| Formula | Space group | System | Method | Remark | Average electron effective mass [m₀] |
|---|---|---|---|---|---|
| aluminum arsenate (AlAsO4) | C2221 | -1% biaxial strain in the (001) plane | hybrid DFT (HSE06) | - | 0.52 |
| CsBiSSe | R3m | - | DFT (r2SCAN) | - | 0.23 |
| C3H12AlN | R3m | at 3 GPa | PBEsol+D3(BJ)+SOC | doubtful | 1.65 |
| Mo4MgCa3O16 | C2 | - | DFT (r2SCAN) | doubtful | 5.03 |